Calculated properties

Formula; Space group; Case; Method; Remark; Result
Ge2BiGaTe5; P3m1; -; r2SCAN+rVV10; doubtful: the cells may differ in a second way, such as a distortion that only some of them made, so their differences needn't come from the stated change; "average nearest-neighbor distance 2.873 Å; smallest first-neighbour distance of gallium 2.781 Å; longest Ga–neighbour distance in the first coordination sphere 3.003 Å"
CaCd2P2; P-3m1; +2% biaxial strain in the (0001) plane, other dimensions held; GGA-PBEsol; -; "average nearest-neighbor distance 2.713 Å; smallest first-neighbour distance of calcium 3.007 Å; longest Ca–neighbour distance in the first coordination sphere 3.007 Å"
orthorhombic WTi₃Si₄; Pmm2, no. 25; +1% biaxial strain in the (001) plane, other dimensions held; GGA-PBE; -; "average nearest-neighbor distance 2.645 Å; smallest first-neighbour distance of titanium 2.636 Å; longest Ti–neighbour distance in the first coordination sphere 3.041 Å"
orthorhombic HfSnO₄; Cmmm, no. 65; on the lattice of GeSnO4; GGA-PBEsol; -; "average nearest-neighbor distance 1.974 Å; mean distance d_avg of the 6 nearest atoms from the Hf site 1.993 Å"